DFT results

Task: estimate the r²SCAN result for LaSc2RuO6 (space group R3, No. 146).
Answer: largest atomic spin magnetic moment 0.625 μ_B

Task: estimate the GGA-PBEsol result for the (100) surface of EuMnCoAs2 (space group I-4m2) (7.9 Å film).
Answer: largest atomic spin magnetic moment 6.720 μ_B

Task: estimate the DFT-LDA result for Si12CN15 (space group P-6, No. 174) (remark: doubtful).
Answer: largest atomic spin magnetic moment 0.185 μ_B

Q: What does GGA-PBEsol give for the (110) surface of rock-salt EuO (5.3 Å thick film)?
A: The largest atomic spin magnetic moment is 6.634 μ_B.